First-principles data

monoclinic arsenic monosulfide in C2/c, (10-2) slab / r²SCAN+rVV10 / surface energy: 0.19 J/m2
rhombohedral In2Zn3Se6 in R3, (02-21) slab / r²SCAN (remark: may be polar) / surface energy: 0.49 J/m2